Crystal; Space group; System; Theory; Remark; Result; measured
NaP; P212121, #19; -; HSE06; -; calculated smallest valence-to-conduction band gap at the same k-point 1.634 eV; -
Mn8BeSn15; Imm2, #44; -; SOGGA; -; "DOS near EF (about ±0.4 eV) 0.602 states/eV per atom; spin polarisation near the Fermi level -26.07 %; largest on-site spin moment 2.231 Bohr magnetons"; -
ordered CdS0.2Te0.8; C2/m, #12; -; rMS-RPBEl; doubtful: it includes the strain energy of another functional's geometry; formation enthalpy -0.28 eV atom⁻¹; -
Nb3WMo8; Immm, #71; -; HSE06; -; calculated band gap 0.00 eV; -
Co3CuAl3; R3m; Hg substituting for Al (next to 6 Al and 6 Co), 16.7% Hg; PBEsol; doubtful; spin polarisation near the Fermi level -40.93 %; -
ZrNi2Sn; P63/mmc; (10-10) surface, 11.0 Å film; HSE06; -; calculated band gap 0.00 eV; bulk ZrNi2Sn (Heusler, Fm-3m): band gap = 0 eV (a metal, no gap)
MgRh2Ga4; P42/mnm, #136; neutral magnesium-on-rhodium antisite, 28 atoms per supercell; LDA; -; DOS near EF (about ±0.4 eV) 0.364 states/eV per atom; -
ordered In0.5Ga0.5Sb; Pm, #6; silicon-on-antimony substitution (site 5 of 6), 1 of 12 replaced; r²SCAN; -; "lattice parameter a 7.703 Å; unit-cell edge length b 4.442 Å; c lattice constant 10.95 Å; average distance from the impurity site to the 4 nearest atoms 2.534 Å; change in cell volume per atom -2.478 %"; -
CdVO3; Pnma, #62; neutral vacancy on the oxygen sublattice (1-fold site), 40 atoms per supercell; HSE06; -; "mean outward displacement of first-shell atoms from the defect site 0.179 Å; largest displacement of a host atom 0.507 Å"; -
BaBi2O6; Fddd; -; PBEsol; -; average electron effective mass 0.43 mₑ; -
ScPbIO6; P312, #149; neutral scandium self-interstitial, 27 atoms per supercell; optB88-vdW; -; "total magnetic moment per cell 1 Bohr magnetons; largest on-site spin moment 0.136 Bohr magnetons"; -
Y2PdAg; P4/mmm, #123; neutral vacancy on the yttrium sublattice, 32-atom supercell, elemental reference states; SevenNet-0 (machine-learned potential); -; E_form 1.16 eV; -
Ba2LaTaO6; R-3, #148; yttrium-on-tantalum substitution, 1 of 4 replaced; r²SCAN; -; "lattice parameter a 6.195 Å; c lattice constant 14.92 Å; average distance from the impurity site to the 6 nearest atoms 2.210 Å; change in cell volume per atom 2.083 %"; -
ordered BaCd0.5Zn0.5OS(11-20) slab; P3m1, #156; film thickness 10.2 Å; HISS; -; calculated band gap 3.85 eV; -
Ga2VPO8; P-4; -; PBEsol; -; volume per atom 16.9 A^3/atom; -
Mg3Rh2NiIn3; P-62m; neutral Ni-on-Rh antisite, 27-atom cell, from the pure elements; HSE06; doubtful: it includes the strain energy of another functional's geometry; E_form 1.17 eV; -
Cs4IrS3O; P1, #1; -; LDA; "not the ground state; doubtful: the smearing may have much effect on the result"; largest on-site spin moment 1.017 Bohr magnetons; -
Pd2CuAl4; P4/mmm; Sn substituting for Al, 1 in 16; PET-OMAD-S (machine-learned potential); -; substitution energy 0.79 eV; -
BaMgPt2Al; I-4m2, #119; -; WC; -; DOS near EF (about ±0.4 eV) 0.439 states/eV per atom; -
W3Ta2MoAl2; Pm; -; PBEsol; doubtful: the average over energy may be far from the value at the Fermi level itself, and can even change the other way; DOS near EF (about ±0.4 eV) 0.638 states/eV per atom; -
Pt2NiCu3(001) slab; I41/amd, #141; film thickness 11.0 Å; r²SCAN; -; surface energy 1.91 J/m²; -
CaBi2O6; P42/mnm; neutral O vacancy (site 1 of 2), 36-atom cell, from the pure elements; r²SCAN; -; E_form 1.36 eV; -
MgCr6P4; P-6m2, #187; -; OFR2; doubtful; "DOS near EF (about ±0.4 eV) 0.834 states/eV per atom; spin polarisation near the Fermi level -25.21 %; largest on-site spin moment 1.013 Bohr magnetons"; -
RbMg4Sb3; P4/mmm, #123; neutral rubidium self-interstitial, 32 atoms per supercell; HSE06; -; "calculated largest gap near EF 1.447 eV; calculated energy gap between occupied and unoccupied states 0.000 eV"; -
Ti3VC2N2; P4/mmm, #123; niobium-on-vanadium substitution, 1 of 4 replaced; r²SCAN; -; "lattice parameter a 4.249 Å; c lattice constant 4.275 Å; average distance from the impurity site to the 6 nearest atoms 2.170 Å; change in cell volume per atom 1.621 %"; -
NiPt; P2/m, #10; neutral platinum-on-nickel antisite (next to 6 Ni and 6 Pt), 36-atom host supercell, Ni-rich regime; PBEsol; -; E_form 0.11 eV; -
BaHfP2(11-20) slab; R-3m, #166; film thickness 7.8 Å; HSE12; doubtful: this k-mesh is coarse for a metal; ionization energy 3.72 eV; -
Y3Pd2; P4/mbm, #127; neutral yttrium self-interstitial, 30-atom host supercell, Pd-rich regime; PBEsol; doubtful: a label or description may not fit the structure that was computed; E_form 3.48 eV; -
Mg2Au9(001) slab; C2/m, #12; film thickness 18.7 Å; WC; -; DOS near EF (about ±0.2 eV) 0.267 states/eV per atom; -
Au3Sn2Sb; C2/c, #15; -; r²SCAN; -; formation enthalpy -0.05 eV atom⁻¹; -
CsAuTe2Se(100) slab; C2/c, #15; film thickness 9.7 Å; r²SCAN; -; electron affinity χ 4.09 eV; -
Sr2SnO4; P42/ncm, #138; -; LDA; doubtful: it includes the strain energy of another functional's geometry; formation enthalpy -2.76 eV atom⁻¹; -